Pb5C3Ge2 [I-4m2]
functional: PET-OMat-S (machine-learned potential)
Hill shear modulus: 16.36 GPa
modulus of elasticity (Hill average): 44.69 GPa
C11: 80.50 GPa
C12: 34.94 GPa
C13: 52.75 GPa
C33: 58.45 GPa

Be2SnSiP4 [I-4], +1% biaxial strain in the (001) plane
functional: M06-SX
calculated band-gap energy: 1.84 eV

TlGaSSe [P6₃mc], +3.6% isotropic strain within the (0001) plane
functional: LDA
elastic strain energy: 16.09 meV atom⁻¹
direction-averaged in-plane stress σ_ip (positive for tension): 2.818 GPa

Al2TeS [R3m], on the lattice of Ga2TeS
functional: LDA
remark: without LO-TO splitting
top zone-centre optical mode: 329 1/cm